Calculations on TiPdCuAu [I-4m2] with r2SCAN meta-GGA yield a magnetization M of 0.2 μB per atom.
Calculations on LiLuPdSn [F-43m] (on the lattice of LiLuNiSn) with HISS+SOC yield a calculated band gap Eg of 0.6 eV.
With r2SCAN meta-GGA, we obtain for Cd2HgSSe2 [Cmc21] (remark: doubtful) a static dielectric constant ε0 of 13.
Calculations on Mg2Al2S3Te2 [P-3m1] (at 4.5 GPa) with rVV10 yield a softest optical mode frequency at q = 0 (negative if unstable) of 39.66 cm⁻¹.